Computed values

cubic CaF₂, Pt at an interstitial site (Ptᵢ)
functional: r2SCAN meta-GGA
remark: the spin is unsure; a lower state may be missing; the guest may have taken a host atom's site
number of unpaired electrons per defect of charge +4: 0.0
number of unpaired electrons per defect of charge +3: 1
m_loc(Pt), q = +3, PAW-sphere projection: 0.72 μB

mono-H-terminated Ge(111), one H per top-layer Ge, etch step (*Ge)2GeI2 + I2(g) → (*Ge)GeI3 + *GeI (I2 breaking the Ge-Ge back bond; once the site has reacted with 1 HI), 1.25 nm² supercell
functional: HSE06-D3(BJ)//r²SCAN+rVV10
remark: r2SCAN+rVV10 missed its lab check on barriers; a ligand bridges two atoms, which the equation doesn't show; a lower path may exist; other bonds change too
reverse activation barrier, E_a,rev: 0.30 eV

bilayer of a-Al₂O₃ on top of a-InGaZn₄O₇, Ga atom (bonded to 3 O at 1.87 to 1.91 Å and 1 N at 1.90 Å; bonded to the added N; 2.6 Å into the amorphous InGaZn4O7 from the interface) at an O vacancy with added N (charge -1; 0.9 Å into the amorphous InGaZn4O7 from the interface) in a stack
functional: HSE06 hybrid DFT
remark: one small model of the interface
ground-state Ga partial charge from intrinsic atomic orbitals: 0.94 e

Σ11 (332)[1-10] symmetric tilt grain boundary in bcc Mo, loading along the GB normal at 0 K, no Poisson relaxation, 38-site bicrystal cell, narrowest dimension 4.5 Å, GB separation 13 Å, cutoff 450 eV, strain from clean bicrystal length L_0, σ > 0 in tension
functional: r2SCAN meta-GGA
remark: not fully relaxed
normal stress σ at a strain of 15%: 17.5 GPa

amorphous Al₂O₃ surface at a coverage of 7.2 F atoms per nm², O atom (bonded to H and C; donating an H bond to O) of intact adsorbed hexafluoroacetylacetone (enol), coverage = 0.90/nm2
functional: PBEsol ΔSCF on r²SCAN+rVV10 geometries
remark: not checked against measurements; one small patch, and a learned potential made the glass; the surface is metastable, as it has a lower form
ΔE_B(O 1s) relative to O bonded to H and C in the free Hhfac molecule: 0.05 eV

H loss from adsorbed SiH₃Cl to give SiH₂Cl* and H* on the Ni/Si termination of NiSi(111) after preadsorption of 8.6 CO/nm², supercell area of 1.16 nm²
functional: harmonic transition-state theory on rev-vdW-DF2
remark: this method missed its lab check on clean surfaces' barriers; the surface itself rearranges
lg(k_fwd/s⁻¹) at 200 °C: 1.3
lg(k_fwd/s⁻¹) at 300 °C: 3.0
lg(k_fwd/s⁻¹) at 400 °C: 4.2
log10 of the unblocked reaction probability per gas-surface encounter at 300 °C (no blocking by the layer): -9.2

the sublimation Ti2(C7H17N2O)2(OiPr)6(s) → Ti2(C7H17N2O)2(OiPr)6(g) (C7H17N2O has SMILES CN(C)CC([O-])CN(C)C), molecular crystal, space group C2/c, 4 formula units per primitive cell, hypothetical packing copied from the Zr analogue, an ordered model of a disordered crystal
functional: r²SCAN+rVV10//rev-vdW-DF2
remark: the same calculation in rev-vdW-DF2 missed its lab check on differences between like compounds; the molecule's bonding changes as it leaves the crystal
sublimation energy at 0 K without ZPE: 167.3 kJ mol⁻¹
ΔH_sub(298 K) estimated as ΔE_static − 2RT: 162.4 kJ mol⁻¹

HfZrO₄ in Pc, No. 7, C substituting for O paired with Ga substituting for Hf (CO–GaHf), polar orthorhombic phase, Hf and Zr in alternate (001) planes, charge +1, at a 4-fold site of O, C1 symmetry, local vibrational mode: the 2nd highest of 2, an asymmetric O-C-Zr stretch
functional: r2SCAN meta-GGA
remark: its lab check passed, but had no case like this; may lie within the host's longitudinal optical band
wave number within the harmonic approximation: 799 1/cm

cubic MgO in Fm3̄m, No. 225, vanadium substituting for Mg, charge +2, spin 1/2, about D4h symmetry, nucleus: O with 1 V at 1.99 Å and 5 Mg at 2.13 to 2.27 Å, 1.99 Å from the atom with the most spin, mean of 4 alike
functional: r²SCAN on HSE06 geometries
¹⁷O C_Q: -2.00 MHz
spin density integrated over the atom's Voronoi cell: 0.024 electrons

ZnS in F-43m, interstitial Na at the intrinsic stacking fault on (111), charge +1
functional: r2SCAN meta-GGA
QTAIM charge of Na at the energetically most favorable site in the fault: 0.82 e
nearest-neighbour distance of Na at the lowest-energy site in the fault: 2.602 Å
Bader charge on Na in the bulk-like region far from the fault: 0.81 e
d_NN(Na) far from the fault: 2.586 Å

a-In-Ga-O (cation ratio In:Ga = 3:1), O atom (bonded to 3 In and 1 Ga at 1.82 to 2.44 Å), defect-free quenched configuration #8
functional: r²SCAN with semicore states
remark: such values missed their lab check; a learned potential made the glass
nuclear quadrupole coupling constant C_Q of ¹⁷O: 2.96 MHz

decomposition of adsorbed SiCl₂ to adsorbed SiCl and adsorbed Cl on silicon-terminated Mo₃Si(110) with 14.8 preadsorbed silicon atoms per square nanometer, supercell area of 1.35 nm²
functional: harmonic transition-state theory on RPBE//rev-vdW-DF2
remark: an adsorbed state may be short-lived; the layer has a lower arrangement that the search missed
lg(k_fwd/s⁻¹) at 200 °C: 6.4
lg(k_fwd/s⁻¹) at 300 °C: 7.4
lg(k_fwd/s⁻¹) at 400 °C: 8.2

P21/c HfO₂ with 6.25% of the cations replaced by Ba and 6.25% by W, zero external stress, random alloy modelled by one Hf₂₈Ba₂W₂O₆₄ SQS
functional: r²SCAN+rVV10
remark: not checked against measurements
average high-frequency dielectric constant ε_∞: 4.64

bixbyite In₂O₃ in Ia3̄, No. 206, H at an interstitial site paired with an O self-interstitial (Hᵢ–Oᵢ), μ_tot(q = +2) = 1 μB, μ_tot(q = +1) = 0 μB, q = +2 in a metastable atomic configuration
functional: r2SCAN meta-GGA
remark: the pair isn't bound at some charges; one charge would lose its carrier to a band
configuration coordinate displacement ΔQ for the +2/+1 transition: 2.69 amu^½ Å
maximum displacement of any atom between the q = +2 and q = +1 geometries: 0.42 Å

otherwise hydrogen-terminated Si(110) surface, band of the Si-Cl stretch of Cl bonded to Si (one mode per cell) at the reacting site after the step GeCl4(g) → GeCl3* + Cl* (at two bonded surface atoms (bare Si and bare Si)), 1.3 nm² surface cell
functional: DFT (PBEsol)
remark: the product may have lower forms
bond length averaged over the stretching bonds: 2.085 Å

migration of interstitial F along the Σ3 (112) symmetric tilt grain boundary about [11̄0] in CsCl-structured RuAl
functional: RPBE
remark: not checked against measurements
[11̄0] migration barrier: 0.84 eV
[111̄] migration barrier: 1.24 eV
minimum migration barrier over directions, relative to the bulk value: 0.74 eV
migration barrier in the easiest direction minus the bulk's, plus the segregation energy: -0.53 eV

β-ZrF₄(1̄11) surface, reaction Zr* + 4 F* + 3 CH3OH(g) → Zr vacancy + ZrF(OCH3)3(g) + 3 HF(g) at a top Zr atom (originally bonded to 6 F), 1.80 nm² supercell
functional: r²SCAN+rVV10
remark: this method missed its lab check on which materials etch
overall reaction energy per removed atom: 4.10 eV

gas-phase reaction Ru(tmm)(CO)2 + C6H5OH → RuH(OC6H5)(tmm)(CO)2, second reactant: a molecular model of a phenolic hydroxyl; surface modeled: an oxidised carbon mask, or a resist; tmm: trimethylenemethane
functional: r²SCAN-D4//ωB97X-D3(BJ)
remark: not checked against measurements; a species has a lower, rearranged form; a species is a high-lying triplet, not what would really form
ΔH_rxn at 298 K: 88.7 kJ mol⁻¹

one CO molecule on free-standing graphene with a hexavacancy formed by removing one six-membered ring
functional: HSE06-D3(BJ) on r²SCAN+rVV10 geometries
remark: r2SCAN+rVV10 missed its lab check on the few such cases measured; the molecule can also react with the sheet
physisorption binding energy E_b (negative for a bound state): -0.153 eV

Co(CH₂CHCH₂)(CO)₃(ads) → Co(CO)₃(ads) + CH₂CHCH₂(ads) on the Si-terminated (111) surface of CoSi₂ at a N(CH₃)₂ precoverage of 2.7 nm⁻², supercell area of 1.49 nm²
functional: RPBE//rev-vdW-DF2
remark: the path may rise further; a lower path may have been missed; only an estimate, as no saddle converged; the reactant is unbound in this method, so this means little
barrier height from the adsorbed reactant to the transition state: 1.36 eV

the gas-phase dissociative ionization e⁻ + BCl2(dmp) → BCl(dmp)⁺ + Cl + 2 e⁻, dmp: 3-dimethylaminopropyl
functional: CCSD(T)//ωB97X-D3(BJ)
remark: not checked against measurements
thermochemical reaction threshold ΔE(0 K): 9.68 eV

a shorted capacitor of polar (Pca21) Hf0.5Zr0.5O2 (111) between Pt(111) electrodes, 6 cation planes thick, ordered alloy, fcc Pt strained to fit the film, abrupt single-domain model, polarization counted from cubic fluorite, with Y in place of all the outermost cations and 1/2 O removed for each outermost cation at its top interface, at the top electrode
functional: r²SCAN+rVV10
remark: this method missed its lab check; an electrode reconstructed; includes any change in the interface's bonding
Δφ_Bn on switching P from pointing toward the electrode to pointing away from it: 0.67 eV
λ_eff of the electrode/film interface: 0.107 Å

GaSe, 4 layers, AbbA CaaC AccA CbbC stacking order, stacking sequence read from the bottom up, capital letters denote anions
functional: DFT-LDA
remark: not checked against measurements
E_VBM − E_vac (top side): -5.359 eV
E_C − E_vac,top: -4.147 eV

Ir(hfac)(CO)₂ + HI → IrH(hfac)I(CO)₂ (gas phase, oxidative addition), hfac: hexafluoroacetylacetonate
functional: r²SCAN-D4//ωB97X-D3(BJ)
remark: the same calculation in ωB97M-V missed its lab check on transition metals' reaction enthalpies; the path may end in a higher isomer of the product
ΔH_rxn at 298 K: -69.5 kJ mol⁻¹